DFT results

HfInSn [Cmcm] by r2SCAN -> average DOS within approximately ±0.2 eV of the Fermi level 0.454 states/eV per atom
CaIr2C2 [Fddd] by optB88-vdW -> average DOS within approximately ±0.2 eV of the Fermi level 0.455 states/eV per atom
tungsten monophosphide [P-6m2] by LDA -> average DOS within approximately ±0.2 eV of the Fermi level 0.396 states/eV per atom, average Fermi velocity 6.634 10⁵ m/s
BaPd2Al3 [P6/mmm], on the lattice of BaCu2Al3 by r2SCAN -> average DOS within approximately ±0.2 eV of the Fermi level 0.637 states/eV per atom, directionally averaged bare plasma frequency 5.429 eV, free-carrier plasma energy in the ab plane 5.037 eV, unscreened plasma frequency along c 6.139 eV, ⟨ρλ⟩ (orientational average) 10.91 10⁻¹⁶ Ω m², ρ0λ within the basal plane 11.58 10⁻¹⁶ Ω m²